Calculated properties

Q: What does B3LYP-D4/C-PCM give for the second intermediate in the aqueous cleavage of the Si-N bond of Si(NHSiH3)2(OH)-NHSiH3 (a cluster model of silicon nitride) by HF with HCl (3 further explicit waters, etchant at 1 mol/L, its parts already together, associative path; at this point: adduct)?
A: The angle between the new bond and the bond to the leaving group is 176 degrees.